Calculated properties

Calculations on TiIrCoAl [P4mm] with HSE03 yield a density of states N(E) averaged over approximately E_F ± 0.2 eV of 0.360 states/eV per atom and a ⟨v_F⟩ of 3.904 10⁵ m/s.
Calculations on the (010) surface of Zn3SeTe2 [Cc] (18.8 Å film) with r²SCAN yield a calculated direct band gap of 1.941 eV.
With GGA-PBEsol, we obtain for SrAs [No. 187] (remark: doubtful) a density of states N(E) averaged over approximately E_F ± 0.2 eV of 0.061 states/eV per atom.
Calculations on neutral La(Y) in LaYAsSb [No. 160] (periodic cell with 28 atoms) with r²SCAN yield an average outward relaxation of the first-neighbor shell around the defect of 0.072 Å and a displacement d_max of the most displaced host atom of 0.077 Å.
Calculations on Ti2NbIn [No. 225] with GGA-PBEsol yield a wavenumber of the lowest-lying optical phonon at the Brillouin zone centre (negative if imaginary) of 159.7 cm⁻¹.
With GGA-PBEsol, we obtain for Sr2PdTeO6 [No. 12] a calculated largest E_g near the Fermi energy of 1.357 eV and a calculated energy gap between occupied and unoccupied states of 1.357 eV.
With GGA-PBEsol, we obtain for a film with its surfaces parallel to the (10-10) planes of CsMo3Te3 (around 9 angstroms thick, outermost cesium swapped out for sodium) a mean nearest-neighbour (NN) spacing of 2.782 Å, a z_max − z_min of the atomic positions of 6.271 Å and a shortest interatomic distance between a substituted site and the remainder of the film of 3.196 Å.
With GGA-PBEsol, we obtain for Ni(Nb) in Nb3S4 [No. 176] (site fraction 1/12) a density of states N(E) averaged over approximately E_F ± 0.4 eV of 0.410 states/eV per atom.
Calculations on the (100) surface of Sc2MnRh3 [No. 65] (thickness t = 8.7 Å) with HSEsol yield a calculated band gap of 0.00 eV.
With r²SCAN, we obtain for Ba4Na4Se3SF4 [No. 107] a calculated band gap of 3.54 eV.
With r2SCAN+rVV10, we obtain for the (11-20) surface of Sc4Cu2ZnAl [R-3m] (11.6 Å film) a surface energy σ of 1.57 J/m2.
With WC, we obtain for a neutral In-on-Pd antisite in PdIn2 [I4/mcm] (24-atom cell) a density of states N(E) averaged over approximately E_F ± 0.4 eV of 0.412 states/eV per atom.
Calculations on Ag3Pt2Cu3 [No. 12] with PET-OMat-S (machine-learned potential) yield a G_Hill of 41.69 GPa, a Young's modulus (Voigt–Reuss–Hill average) of 113.7 GPa, a highest zone-center phonon frequency of the computed cell of 231.8 cm⁻¹, an E_mix (ref. Pt5Cu3 and Ag5Cu3, both R-3m) of 12.99 meV/atom, a VRH Poisson's ratio of 0.364 and a v_L (polycrystal) of 3.957 km s⁻¹.
With r²SCAN, we obtain for CaGaI3 [C2/m] a unit-cell parameter a of 7.923 Å, a b-axis length of 13.79 Å, a c-axis length of 8.014 Å, a density ρ of 3.924 g/cm³, a mean nearest-neighbour (NN) spacing of 3.158 Å and a lattice angle β of the conventional cell of 108.4 °.
With N12, we obtain for Sr(La) in La2C2N4O [No. 15] (site fraction 1/8) a substitutional energy of 3.14 eV.
With HSE12s, we obtain for a freestanding sheet of KSnFBr2 [No. 11] (2-layer slab) an ionisation energy of 6.44 eV.